Simulation summary

According to HSE06 on r2SCAN geometries, an In atom (with a share of the trapped electrons; neighbours O at 2.13, 2.19 and 2.40 Å; nearest metal In at 3.12 Å; 4.07 Å from the defect) at an O vacancy holding one H (charge -1; as H on metal; the missing O was bonded to 4 In; nearest metals In at 2.0 Å, In at 2.2 Å, In at 2.4 Å, In at 2.6 Å and Ga at 3.4 Å) in amorphous ternary oxide containing indium and gallium in a mole ratio of 2 to 1 (remark: such values missed their lab check, which had only other elements; a learned potential made the glass; it may ionize in a larger cell; metals trap two of the electrons, and in HSE06 such forms are almost never as stable as charge +1; includes a lasting rearrangement of the glass) has a ¹¹⁵In NMR quadrupolar coupling parameter C_Q of 272 MHz and a quadrupolar asymmetry parameter ηQ of 0.75.